{"formula": "(101)-oriented alpha-cristobalite SiO2 with 4.9 Q3 Si-OH surface sites per nm²", "case": "band of the O-H stretch of weakly hydrogen-bonded OH bonded to Hf and Si (one mode per cell) at the reacting site after the step O-HfCl3* + MeOH → O-HfCl2(OMe)* + HCl (earlier: HfCl4 binds at O-H and loses Cl as HCl), cell area 1.6 nm²", "xc": "rev-vdW-DF2", "remark": "the product may have lower forms", "avg. bond length (stretching bonds) [Å]": 0.984}